DFT results

With r2SCAN+rVV10, we obtain for P21/c HfO₂ with 6.25% of the cations replaced by Ba, charge-balanced by O vacancies at 3.12% site concentration (in-plane cell vectors of the polar phase's (111) plane scaled by -2% biaxial strain, own orientation of lowest energy, one special quasi-random Hf₃₀Ba₂O₆₂ cell) (remark: the monoclinic phase is strongly distorted) a volume per cation site of 34.58 Å³ and a mean in-plane stress (positive if tensile) of -3.8 GPa.

Calculations on wurtzite-structure ZnO with 8.33% of its cation sites occupied by Ca ((0001) layer, -1% biaxial strain, one quasi-random Zn₄₄Ca₄O₄₈ structure, lowest polarization-inversion path found with no constraint on the path, 48 formula units) with r2SCAN+rVV10 yield a volume per cation site (at the transition state) of 24.44 Å³, a c/a ratio (at the transition state) of 1.662 and a theoretical band gap (at the transition state) of 1.4 eV.

Calculations on polar orthorhombic (Pca21) Hf0.5Zr0.5O2 with Sr on 3.12% of the cation sites and compensating vacancies on 1.56% of the O sites (clamped to the polar phase's (001) plane at 0% biaxial strain, in its own lowest orientation, one quasi-random Zr16Hf15SrO63 cell) with r2SCAN+rVV10 yield a volume per cation site of 33.77 Å³ and a mean in-plane stress (positive if tensile) of 0.0 GPa.

With r2SCAN+rVV10, we obtain for wurtzite Al₀.₇₅Sc₀.₂₅N:O with 6.25% anion-site substitution and 2.08% of cation sites vacant for charge compensation ((0001) layer, +1% biaxial strain, one quasi-random Al₃₅Sc₁₂N₄₅O₃ structure, lowest polarization-inversion path found with no constraint on the path, 48 formula units) a volume per cation site (at the transition state) of 22.76 Å³, a c/a ratio (at the transition state) of 1.526 and a theoretical band gap (at the transition state) of 3.3 eV.

Calculations on lithium- and tantalum-codoped wurtzite AlN, with 8.33% and 8.33% of cation sites occupied, respectively (stress-free, single Al₄₀Li₄Ta₄N₄₈ special quasirandom structure, collective polarization reversal through the hexagonal-BN-like intermediate) with r2SCAN+rVV10 yield a volume per cation site (at the transition state) of 20.31 Å³, a c/a ratio (at the transition state) of 1.303 and a theoretical band gap (at the transition state) of 1.2 eV.